Computed values

two-step thermal ALD of IrSi on the Si termination of IrSi(011) (axis convention b < a < c) with the IrCl(CO)$_3$ half-cycle followed by the SiH$_3$CH$_3$ half-cycle, doses: 10 Pa for 2 s then 100 Pa for 10 s, with 5 s purges
functional: a mean-field microkinetic model on r2SCAN+rVV10//rev-vdW-DF2 (worse than guessing on published processes)
remark: this model missed its lab check; growth from the precursor alone may be false; the model has no sink for the precursor's carbon, so any that stays limits growth; some by-products' volatility is assumed; self-limited growth, off the film's composition, with solid C favoured
net growth per cycle of iridium at a deposition temperature of 200 °C: 2.1 atoms/nm²
net growth per cycle of silicon at a deposition temperature of 200 °C: 0.14 atoms/nm²
net growth per cycle of iridium at a deposition temperature of 300 °C: 4.5 atoms/nm²
net growth per cycle of silicon at a deposition temperature of 300 °C: 7.4 atoms/nm²

thermal ALD of iridium films on the Ir(111) substrate from the amidinate [Ir(Me-amd)(CO)$_2$] with consecutive O$_2$ and CH$_3$OH steps, doses: 10 Pa for 2 s then 100 Pa for 10 s then 100 Pa for 10 s, with 5 s purges, Me-amd: N,N'-dimethylacetamidinate
functional: a mean-field microkinetic model on RPBE//rev-vdW-DF2 (worse than guessing on published processes)
remark: this model missed its lab check; the model has no sink for the precursor's carbon, so any that stays limits growth; etching, with solid C favoured; that may be false, as this functional puts deposition too far uphill; etching may be this functional's error
net growth per cycle of iridium at a deposition temperature of 200 °C: -1300 atoms/nm²